{"formula": "TbCdSn", "sg": "P63/mmc", "xc": "DFT-r2SCAN", "E_f [eV/atom]": -0.59}